Computed values

Within hybrid DFT (HSE06), a vacancy–Sc defect pair (v(N)–Sc(Ga)) in wurtzite GaN (P6₃mc) (charge +2, spin 1/2, about Cs symmetry, nucleus: Ga with 4 N at 1.92 to 1.98 Å, 6.35 Å from the atom with the most spin, mean of 2 alike) (remark: rough, as it's sensitive to the k-mesh; the isotropic part lacks core polarization) is found to have an isotropic hf interaction constant a of ⁶⁹Ga of 19.6 MHz and a b(⁶⁹Ga) (axial hf term, A∥ = a + 2b) of 1.40 MHz.